Calculated properties

ZrW3O8 (Pm-3m) / r2SCAN+U / K0 292 GPa
La2CoIrB2 (P2_1) / DFT-r2SCAN / K0 110 GPa
LuMoO4 (C2/c) / r2SCAN+U / K0 175 GPa
La2Sc2Sb3Te (R-3m) / DFT-r2SCAN / K0 62 GPa